Calculated properties

With r2SCAN molecular dynamics, we obtain for the recoil ejection of SiH2 from the surface of Si(110)–H (one H per top Si atom) modified by 1.6 nm⁻² of added H (single 6.839 eV recoil event, entire SiH2 fragment knocked perpendicularly away from the surface, initially held by 2 Si–Si bonds with its Si atom 1.30 Å lower than the highest atom, lateral cell area 1.25 nm², 0 K) a SiH2 height at 8.22 fs relative to its initial position of 0.53 Å, a SiH2 height at 17.37 fs relative to its initial position of 1.06 Å, a SiH2 height at 28.11 fs relative to its initial position of 1.55 Å, a SiH2 height at 42.12 fs relative to its initial position of 2.01 Å and a SiH2 height at 65.56 fs relative to its initial position of 2.52 Å.